Computed values

compound & symmetry & system & method & remark & calculated band gap [eV] \\
\hline
SnPtS$_2$Se$_2$ & P2/m, no. 10 & - & LDA & doubtful: the gap is so narrow that the bands may be crossed or inverted & 0.06 \\
TaMo$_2$ & Fmmm, no. 69 & - & optB86b-vdW & - & 0.00 \\
ordered Hf$_{0.8}$Ti$_{0.2}$Se$_2$ & C2/m, no. 12 & - & LDA & doubtful: the gap is so narrow that the bands may be crossed or inverted & 0.03 \\
WCrN$_2$ & I4mm, no. 107 & (110) face, d$_{slab}$ = 7.8 Å & LDA & doubtful & 0.00 \\
L12 ScIn$_3$ & Pm$\bar{3}$m, no. 221 & (111) face, d$_{slab}$ = 7.7 Å & r2SCAN & - & 0.00 \\
ordered Ba$_{0.5}$Sr$_{1.5}$AlNbO$_6$ & I4mm, no. 107 & - & PBEsol & - & 0.51 \\
Sc$_5$InN$_6$ & Cmmm, no. 65 & - & PBE & - & 0.39 \\
ordered Si$_{1.5}$Ge$_{0.5}$C & Imm2, no. 44 & (100) face, d$_{slab}$ = 9.6 Å & LDA & - & 0.56 \\